DFT results

Compound; Symmetry; Functional; Result
Th2Ni7; R-3m; r2SCAN meta-GGA; "ρλ figure of merit along the worst transport axis 26.2 ×10⁻¹⁶ Ω m²; current spin polarization 18 %"
K2HgSnS4; C2; r²SCAN+rVV10; mean atomic volume 26.8 Å³/atom
Ti2Cr4Si5; Ibam; r2SCAN meta-GGA; "shear modulus G 133 GPa; Young's modulus E 313 GPa; Poisson ratio 0.17; volumetric mass density 5.28 g/cc; B 160 GPa; A_U 0.09"
Sr2CuIn; Amm2; r2SCAN meta-GGA; "ε_2 at 0.5 eV excluding the intraband (Drude) term 41; ε_2 at 0.75 eV excluding the intraband (Drude) term 33; ε_2 at 1 eV excluding the intraband (Drude) term 18; ε_2 at 1.25 eV excluding the intraband (Drude) term 16; ε_2 at 1.5 eV excluding the intraband (Drude) term 18; ε_2 at 2 eV excluding the intraband (Drude) term 6.7"
GdMo2SbO9; C2/c; r2SCAN meta-GGA; conduction-band effective mass 3.10 m₀
CsSbF4; Pbam; r2SCAN meta-GGA; "formation energy relative to the convex hull 0.0 meV atom⁻¹; cohesive energy per atom 3.87 eV per atom; volumetric mass density 4.59 g/cc; formation energy with SOC -2.739 eV per atom"
Ba2Te2S5; P-1; r²SCAN+rVV10; "stiffness coefficient c24 8.5 GPa; stiffness coefficient c25 -2.6 GPa; stiffness coefficient c26 1.5 GPa; stiffness coefficient c34 8.4 GPa; stiffness coefficient c35 -2.5 GPa; stiffness coefficient c36 0.1 GPa"
VFe4Pt; F-43m; r2SCAN meta-GGA; DOS at E_F 0.57 per eV per atom
Ca7Sb3N2; I4/mmm; r²SCAN+rVV10; "Ca–N nearest-neighbor distance 2.39 Å; Ca–Sb nearest-neighbor distance 3.20 Å"
C12H24Cl2CuN4O18Sr2; P-1; r²SCAN+rVV10; "mean atoms-in-molecules (AIM) basin volume for Sr 16.6 Å³; mean atoms-in-molecules (AIM) basin volume for Cu 9.9 Å³; mean atoms-in-molecules (AIM) basin volume for C 7.3 Å³; mean atoms-in-molecules (AIM) basin volume for O 17.5 Å³; mean atoms-in-molecules (AIM) basin volume for N 14.1 Å³; mean atoms-in-molecules (AIM) basin volume for H 2.7 Å³"
CuCNH2S2; P212121; r2SCAN meta-GGA; "rate of change of the band gap with pressure -27.7 meV/GPa; calculated V(dE_g/dV) 0.81 eV; calculated direct band gap deformation potential ∂E_g,dir/∂ln V 0.72 eV; B 29.1 GPa"
NiPdAgIn; F-43m; r2SCAN meta-GGA; E_f -0.16 eV per atom